Calculated properties

Compound & Space group & Case & Method & Remark & Hole effective mass m$_{h}$* harmonically averaged over directions [mₑ] \\
\hline
Zr$_{3}$Pt$_{2}$NiGe$_{3}$ & P3m1, No. 156 & on the lattice of Ti3Pt2NiGe3 & r²SCAN & - & 0.548 \\
C$_{18}$H$_{16}$N$_{4}$O$_{2}$ & P$\bar{1}$, No. 2 & at 6 GPa & LDA & doubtful & 2.747 \\